Simulation summary

According to DFT (r2SCAN), B3 beryllium telluride has a high-frequency dielectric constant ε∞ (r2SCAN) of 6.89. In experiments on BeTe (F-43m), the electronic permittivity is 7 (zinc blende, 298 K, infrared reflection).